Calculated properties

DFT-PBEsol gives CdHgZnSe<sub>3</sub> (No. 156) a lowest q = 0 optical phonon frequency ν<sub>opt</sub> (minus sign if imaginary) of 23.34 1/cm.